| formula | space group | theory | remark | computed bandgap energy [eV] |
|---|---|---|---|---|
| SmSc(BO3)2 | R-3 | HSE06 | 4f levels left out | 6.52 |
| LuGaO3 | P6_3cm | HSE06 | - | 4.62 |
| LiTbO2 | Pnma | HSE06 | 4f levels left out | 6.23 |
| HfGeO4 | I41/amd | HSE06 | - | 6.29 |